Ga$_{2}$Au$_{3}$Cu$_{3}$ (Fmmm) | HSE06 (remark: doubtful: it relaxed to a cell whose proportions differ from the given one's by over 8%) | calculated E$_{gap}$: 0.0 eV
AlHf4N4 (I4/m), at 4 GPa | r²SCAN+SOC | calculated E$_{gap}$: 0.0 eV
Al$_{4}$Ru$_{2}$Ti$_{3}$Sc$_{3}$ (I4/mmm), sheared by +4.5% between the [100] and [001] axes | AM05 | calculated E$_{gap}$: 0.0 eV
CuNa$_{4}$KO$_{2}$Se (P4/mmm), +3% [001] uniaxial strain | HSEsol | calculated E$_{gap}$: 2.6 eV
BiBa$_{2}$SbO$_{6}$ (R-3), (0001)-plane biaxial strain: +2% | DD-RSH-CAM | calculated E$_{gap}$: 3.6 eV
CdZn7S4Se4 (P3m1) | MN12-SX | calculated E$_{gap}$: 1.8 eV
CsBeAs (P4/nmm) | DD-RSH-CAM+SOC | calculated E$_{gap}$: 1.3 eV
Sn$_{3}$CuBa (I4mm) | r²SCAN+rVV10 | calculated E$_{gap}$: 0.0 eV
Ga$_{2}$In$_{3}$As$_{5}$ (R3m) | r2SCAN (remark: doubtful: the gap is so narrow that the bands may be crossed or inverted) | calculated E$_{gap}$: 0.1 eV
TiPb$_{2}$F$_{8}$ (C2/m), constrained to the Sn$_{2}$TiF$_{8}$ lattice | DSH | calculated E$_{gap}$: 6.4 eV
Al$_{2}$B$_{3}$P$_{4}$N (R3m) | HSE06 | calculated E$_{gap}$: 0.0 eV
NbWCuAl3 (R3m) | HSE06 | calculated E$_{gap}$: 0.0 eV